With r²SCAN, we obtain for CoPt4Cu3 (I4/mmm) a bulk modulus of 216 GPa.
With PET-MAD-S 1.6 (machine-learned potential), we obtain for Zn2Si2AsP2Sb (P1) a bulk modulus of 71 GPa.
Calculations on MnFeRhGe (F-43m) with r²SCAN yield a bulk modulus of 137 GPa.
Calculations on Nb6MnAl (Pm-3) with r²SCAN yield a bulk modulus of 186 GPa.
With MACE-MPA-0 (machine-learned potential), we obtain for BeCdHgSe3 (P3m1) a bulk modulus of 50 GPa.
Calculations on Cu4CrTe3Se (Cm) with MACE-MPA-0 (machine-learned potential) yield a bulk modulus of 49 GPa.
With GGA-PBEsol, we obtain for SrCuAs (P4/nmm) a bulk modulus of 57 GPa.
With GGA-PBEsol, we obtain for Cr13CoIr2 (P4/mmm) (with the lattice vectors of Fe13CoIr2) (remark: doubtful) a bulk modulus of 254 GPa.
Calculations on FeGa2Al6 (P-62m) with r²SCAN yield a bulk modulus of 89 GPa.
Calculations on niobium monocarbide (NbC) (P-6m2) with r²SCAN yield a bulk modulus of 279 GPa. Experimentally, NbC (Fm-3m) has a bulk modulus of 300 GPa (ultrasonic).
With PET-OMat-S (machine-learned potential), we obtain for Ti2Mn2Ir2GaAl (P-4m2) a bulk modulus of 212 GPa.
With GGA-PBEsol, we obtain for La4SnSbTe2 (P2/m) (on the lattice of La4SnAsTe2) a bulk modulus of 67 GPa.
Calculations on Cs2PtBi2 (Cmcm) (with the lattice vectors of Cs2PtSb2) with MACE-MPA-0 (machine-learned potential) yield a bulk modulus of 21 GPa.
With r²SCAN, we obtain for Zr2Pd2InP (I-42d) a bulk modulus of 133 GPa.
With PET-MAD-S 1.6 (machine-learned potential), we obtain for In3Ga3Sb5As (Pm) a bulk modulus of 44 GPa.
With GGA-PBEsol, we obtain for CdZn5S4Te2 (R3) a bulk modulus of 64 GPa.
With PET-OMAD-S (machine-learned potential), we obtain for Hf2AlN (R3m) a bulk modulus of 148 GPa.
Calculations on ScZr4TiGe4 (P4/m) with r²SCAN yield a bulk modulus of 127 GPa.
Calculations on Y6CP2S3 (C2/m) with MACE-MPA-0 (machine-learned potential) yield a bulk modulus of 88 GPa.
With SevenNet-0 (machine-learned potential), we obtain for In5BP3Sb3 (P3m1) a bulk modulus of 47 GPa.
With PET-OMat-S (machine-learned potential), we obtain for ScHfZr6 (P-6m2) a bulk modulus of 88 GPa.
Calculations on Ce2YMn4Sn4 (Immm) with PET-OMat-S (machine-learned potential) yield a bulk modulus of 58 GPa.
Calculations on WPt7 (Fm-3m) with HSE yield a bulk modulus of 293 GPa.
Calculations on MgAg2TiSe4 (I-4) with HSE12s yield a bulk modulus of 48 GPa.
With PET-OMat-S (machine-learned potential), we obtain for SrPbSe2 (P4/mmm) a bulk modulus of 42 GPa.
With EAM (force field), we obtain for CoAg2Cu2 (I4/mmm) a bulk modulus of 119 GPa.
With GGA-PBEsol, we obtain for LiPbBr3 (Pm-3m) a bulk modulus of 21 GPa.
With SevenNet-l3i5 (machine-learned potential), we obtain for Cu3Se2 (R32) a bulk modulus of 69 GPa.
With GGA-PBEsol, we obtain for CdPbSSe (R3m) a bulk modulus of 67 GPa.
With PET-OMat-S (machine-learned potential), we obtain for Sc2Ti2ReAl3 (I-4m2) a bulk modulus of 113 GPa.
With PET-OMat-S (machine-learned potential), we obtain for MgRh6Pd (C2/m) a bulk modulus of 198 GPa.
Calculations on CoNiAgCu (Pmm2) with LDA yield a bulk modulus of 196 GPa.